Sr2La2O5 [Cmce], gap: HSE06, wavelength: 2000, pitch: 900, height: 1000 | Meep, on r²SCAN+rVV10 with the gap of HSE06 | efficiency of one zone of a flat lens at a wavelength of 2000 nm: 25.6 %